Simulation summary

We ran DFT (r2SCAN) on IrRh2 (I4/mmm) and found that its width of the hyperbolic frequency range is 0.00 eV and its avg. Im ε_inter for λ from 800 to 2500 nm is 69.
We ran DFT (r2SCAN) on Pd3Gd7 (P63mc) and found that its width of the hyperbolic frequency range is 0.00 eV and its avg. Im ε_inter for λ from 800 to 2500 nm is 37.
When Sc5NiPt4 (P4/mmm) is calculated with DFT (r2SCAN), the width of the hyperbolic frequency range is 0.00 eV and the avg. Im ε_inter for λ from 800 to 2500 nm is 8.6.
When Ag2Mg3Sc (Pmc21) is calculated with DFT (r2SCAN), the width of the hyperbolic frequency range is 0.00 eV and the avg. Im ε_inter for λ from 800 to 2500 nm is 52.
We ran DFT (r2SCAN) on ordered LaIn0.5Al0.5 (Imm2) and found that its width of the hyperbolic frequency range is 0.00 eV and its avg. Im ε_inter for λ from 800 to 2500 nm is 36.
We ran DFT (r2SCAN) on AlPdLa2 (P4/mmm) and found that its width of the hyperbolic frequency range is 0.00 eV and its avg. Im ε_inter for λ from 800 to 2500 nm is 34.
When Ga3RuCa3 (C2/m) is calculated with DFT (r2SCAN), the width of the hyperbolic frequency range is 0.00 eV and the avg. Im ε_inter for λ from 800 to 2500 nm is 29.
We ran DFT (r2SCAN) on ZnNi7P2 (I4/mmm) and found that its width of the hyperbolic frequency range is 0.00 eV and its avg. Im ε_inter for λ from 800 to 2500 nm is 44.
We ran r2SCAN+rVV10 on Bi3As (Pmm2) and found that its width of the hyperbolic frequency range is 0.03 eV and its avg. Im ε_inter for λ from 800 to 2500 nm is 67.
We ran DFT (r2SCAN) on In2RuLa5 (Pbam) and found that its width of the hyperbolic frequency range is 0.00 eV and its avg. Im ε_inter for λ from 800 to 2500 nm is 36.
We ran DFT (r2SCAN) on SnRhSr (C2/m) and found that its width of the hyperbolic frequency range is 0.00 eV and its avg. Im ε_inter for λ from 800 to 2500 nm is 24.
We ran DFT (r2SCAN) on GaIn2MgBa (I-4m2) and found that its width of the hyperbolic frequency range is 0.00 eV and its avg. Im ε_inter for λ from 800 to 2500 nm is 28.